quadruple perovskite NaMn$_{7}$O$_{12}$ (Im$\bar{3}$) | DFT-r2SCAN | largest atomic moment 3.33 μB | magnetisation 1.56 T | size of the spin polarisation at Fermi level 100 %
Cr1 Ge3 Ti4 (P$\bar{3}$1m) | DFT-r2SCAN | largest atomic moment 1.75 μB | magnetisation 0.07 T | size of the spin polarisation at Fermi level 37 % | lead of parallel spins over the best other order 38 meV per magnetic atom
Al1 Co2 Fe2 (R$\bar{3}$m) | DFT-r2SCAN | largest atomic moment 2.84 μB | magnetisation 1.71 T | size of the spin polarisation at Fermi level 24 % | lead of parallel spins over the best other order 178 meV per magnetic atom
B2 Mn6 Si1 (Immm) | DFT-r2SCAN | largest atomic moment 2.97 μB | magnetisation 0.00 T | size of the spin polarisation at Fermi level 0.00 % | lead of parallel spins over the best other order -86 meV per magnetic atom
Eu3 Ga5 (Cmcm) | DFT-r2SCAN | largest atomic moment 6.87 μB | magnetisation 0.00 T | size of the spin polarisation at Fermi level 0.00 % | lead of parallel spins over the best other order -7 meV per magnetic atom
Ge1 Mn1 Tm1 (P$\bar{6}$2m) | DFT-r2SCAN (remark: 4f moments left out) | largest atomic moment 3.75 μB | magnetisation 0.00 T | size of the spin polarisation at Fermi level 0.00 % | lead of parallel spins over the best other order -17 meV per magnetic atom
Fe3 Ga1 Si2 (P6/mmm) | DFT-r2SCAN | largest atomic moment 2.02 μB | magnetisation 0.00 T | size of the spin polarisation at Fermi level 0.00 % | lead of parallel spins over the best other order -45 meV per magnetic atom
Gd2Mo3O12 (C2/c) | r2SCAN+U (remark: the magnetic order is undecided) | largest atomic moment 6.88 μB | magnetisation 0.70 T | lead of parallel spins over the best other order 0.0 meV per magnetic atom
Ge1 Mn1 Zn1 (F$\bar{4}$3m) | DFT-r2SCAN | largest atomic moment 3.57 μB | magnetisation 0.81 T | size of the spin polarisation at Fermi level 29 % | lead of parallel spins over the best other order 159 meV per magnetic atom
Ce1 Ni1 Sb1 (F$\bar{4}$3m) | DFT-r2SCAN (remark: the magnetic order is undecided) | largest atomic moment 0.88 μB | magnetisation 0.16 T | lead of parallel spins over the best other order 3 meV per magnetic atom
Nb2Mn9Ge8 (Pnma) | DFT-r2SCAN (remark: the magnetic order is undecided) | largest atomic moment 3.58 μB | magnetisation 0.00 T | size of the spin polarisation at Fermi level 0.00 % | lead of parallel spins over the best other order -3.7 meV per magnetic atom
columbite-type nickel metavanadate (Pbcn) | r2SCAN+U (remark: the magnetic order is undecided) | largest atomic moment 1.67 μB | magnetisation 0.26 T | lead of parallel spins over the best other order 0.0 meV per magnetic atom
Y5Mg24 (I-43m) | DFT-r2SCAN (remark: the magnetic order is undecided) | largest atomic moment 0.13 μB | magnetisation 0.01 T | size of the spin polarisation at Fermi level 11 %
Ta2Cr2C3 (R-3m) | DFT-r2SCAN | largest atomic moment 1.99 μB | magnetisation 0.00 T | size of the spin polarisation at Fermi level 0.00 % | lead of parallel spins over the best other order -129 meV per magnetic atom
Al4 Fe5 Mn1 (Pmmm) | DFT-r2SCAN | largest atomic moment 3.49 μB | magnetisation 0.00 T | size of the spin polarisation at Fermi level 0.00 %
Ca1 F6 Ir1 (R$\bar{3}$) | DFT-r2SCAN (remark: the magnetic order is undecided) | largest atomic moment 0.52 μB | magnetisation 0.10 T | lead of parallel spins over the best other order 0.0 meV per magnetic atom